First-principles data

According to HSE06 on r²SCAN geometries, a Zn atom (bonded to 4 O; 3.91 Å from the defect) at interstitial H (charge -1; as a hydroxyl; nearest metals Ga at 2.4 Å, Ga at 2.5 Å, Zn at 2.8 Å, Ga at 2.9 Å and Ga at 3.1 Å) in InGaZnO4 with an amorphous structure (remark: such values missed their lab check; a learned potential made the glass; metals trap two of the electrons, and in HSE06 such forms are almost never as stable as charge +1) has a quadrupole coupling C_Q of ⁶⁷Zn of 23.6 MHz.